First-principles data

crystal, functional, remark, result
GaGeTe(0001) with a GeSb2Te4(0001) overlayer, r²SCAN+rVV10, -, work of interfacial separation 0.28 J m-2; shortest interfacial contact distance 4.12 angstrom; interfacial dipole energy -0.02 eV
Sb2AsS2(20-1) with a VFeSb(110) overlayer, r²SCAN+rVV10, -, work of interfacial separation 1.33 J m-2; shortest interfacial contact distance 2.17 angstrom; interfacial dipole energy -0.03 eV
RbDyO2(0001) with an IrO2(100) overlayer, r²SCAN+rVV10, this method failed a lab check: work of separation, work of interfacial separation 0.72 J m-2
AlGaN2(100) [wurtzite (11-20)] with a cubic ZnS(110) overlayer, r²SCAN+rVV10, -, work of interfacial separation 0.93 J m-2; shortest interfacial contact distance 1.96 angstrom; interfacial dipole energy 0.39 eV
ZnTe(110) with an Y2O3(110) overlayer, r²SCAN+rVV10, -, work of interfacial separation 0.51 J m-2; shortest interfacial contact distance 1.91 angstrom; interfacial dipole energy -1.09 eV
F-43m GaN(110) on Imma Zn2SnO4(100) [spinel (110)], r²SCAN+rVV10, -, work of interfacial separation 1.98 J m-2; shortest interfacial contact distance 1.86 angstrom; interfacial dipole energy -0.67 eV
Ba3P2O8(0001) with a Bi(01-12) overlayer, r²SCAN+rVV10, this method failed a lab check: work of separation, work of interfacial separation 0.32 J m-2
YGa2(10-11) with a CrB4(100) overlayer, r²SCAN+rVV10, -, work of interfacial separation 4.06 J m-2; shortest interfacial contact distance 2.37 angstrom; junction contact potential -0.33 eV
CdTe(110) with a Sb2Se3(100) overlayer, r²SCAN+rVV10, -, work of interfacial separation 0.19 J m-2; shortest interfacial contact distance 2.88 angstrom; interfacial dipole energy -0.18 eV
Hf-ended aluminium diboride-type HfB2(0001)–TiAl(101) interface, r²SCAN+rVV10, -, work of separation (WoS) 4.03 J m-2; metal–substrate work of adhesion Wa (not exceeding 2σ_metal) 4.03 J m-2; equilibrium contact angle 14 deg; equilibrium interfacial distance d0 2.54 angstrom
TiO2-ended cubic perovskite-type BaTiO3(001)–Cd(0001) interface, r²SCAN+rVV10, this method failed a lab check: a work of adhesion's change between two substrates, work of separation (WoS) 0.72 J m-2; metal–substrate work of adhesion Wa (not exceeding 2σ_metal) 0.72 J m-2; equilibrium contact angle 55 deg
In2O3(0001) (corundum type)–Re(0001) interface, r²SCAN+rVV10, this method failed a lab check: a work of adhesion's change between two substrates, work of separation (WoS) 1.87 J m-2; metal–substrate work of adhesion Wa (not exceeding 2σ_metal) 1.87 J m-2; equilibrium contact angle 115 deg
Mo2GaC(10-10) with a TaB(010) overlayer, r²SCAN+rVV10, -, work of interfacial separation 4.30 J m-2; shortest interfacial contact distance 2.20 angstrom; junction contact potential 0.28 eV
TlBiS2(01-12) with a zinc-blende BN(100) overlayer, r²SCAN+rVV10, -, work of interfacial separation 1.22 J m-2; shortest interfacial contact distance 1.79 angstrom; interfacial dipole energy 1.28 eV
Cr2AlC(0001) with a V3Sb(110) overlayer, r²SCAN+rVV10, -, work of interfacial separation 5.26 J m-2; shortest interfacial contact distance 2.12 angstrom; junction contact potential -0.88 eV
InGaO3(10-12) with a P(010) overlayer, r²SCAN+rVV10, -, work of interfacial separation 0.62 J m-2; shortest interfacial contact distance 1.57 angstrom; interfacial dipole energy -0.91 eV